Simulation summary

Ag1 Ga4 Pt3 Y2 (space group #115) by r2SCAN → Re(ε) at 633 nm -8.9, imaginary part of the dielectric function at 633 nm 12
La2NiAu3Sn4 (space group P-4m2) by r2SCAN → Re(ε) at 633 nm -2.2, imaginary part of the dielectric function at 633 nm 18